| Formula | Space group | Theory | Result |
|---|---|---|---|
| Sr2Au3ZnAl4 | P-4m2 | r2SCAN meta-GGA | ε_1 at 633 nm -10; ε″(633 nm) 16 |
| Cu3TaTe2S2 | Cmm2 | r²SCAN + spin-orbit coupling | valence-band spin-splitting energy 8 meV; valence-band spin-splitting strength α_v 0.24 eV Å; spin splitting Δ_CB 31 meV; SOC-induced spin-splitting parameter α (conduction band) 0.48 eV Å |
| CaLa2Ag6 | P6/mmm | r2SCAN meta-GGA | bare Drude plasma energy 4.26 eV; lowest unscreened intraband plasma energy over electric-field directions 3.76 eV; lowest bulk plasmon energy 9.86 eV; negative of the ratio of the real to the imaginary part of the permittivity at 633 nm 0.98; opaque-surface solar absorptance α_sol 33 %; daylight transmission at 10 nm thickness 42 % |
| Sc3Mn2Ga6 | Pnma | r2SCAN meta-GGA | maximum spin moment within an atomic sphere 3.52 μB; energy difference E_non-AM − E_AM between the most stable non-altermagnetic and altermagnetic orders -17 meV per magnetic atom |